Task: estimate the DFT-r2SCAN result for Sr$_{3}$Y$_{3}$Cu$_{4}$Si$_{2}$ (P3m1).
Answer: density 4.25 g cm⁻³ and E$_{coh}$ per atom 3.93 eV atom⁻¹

Q: What does DFT-r2SCAN give for K2CdGe2F12 (I-4)?
A: The density is 3.33 g cm⁻³ and the E$_{coh}$ per atom is 4.00 eV atom⁻¹.

Q: What does DD-r²SCANH with spin-orbit coupling give for PbSnF$_{6}$ (R$\bar{3}$)?
A: The theoretical energy gap is 8.3 eV.

Task: estimate the r²SCAN+rVV10 result for Tl$_{3}$Te$_{4}$Br (P4/mmm).
Answer: enthalpy of formation -0.3 eV atom⁻¹